Computed values

| formula | case | functional | remark | result |
|---|---|---|---|---|
| reaction Ir(EtCp)(cod)* → Ir(cyclo[C(CHCH3)CHCHCHCH])(cod)* + H* on Ir(211) | cod: 1,5-cyclooctadiene | r2SCAN+rVV10//rev-vdW-DF2 | this method puts whole depositions too far uphill | reaction energy (each species adsorbed separately) -1.01 eV |
| hydrogenated amorphous silicon carbide (SiC:H) with 42% H (modelled as Si40C44H60) | reaction Si-H + HCl → Si-Cl + H2 of one molecule with one Si-H bond, mean over 3 typical bonds | PBE0-D3(BJ) on r2SCAN+rVV10 geometries | the same calculation in r2SCAN+rVV10 missed its lab check on reaction energies; the glass is a bond-switching model | reaction energy (from the free gas and the empty glass, with the by-product removed to the gas, negative if favourable) -0.33 eV |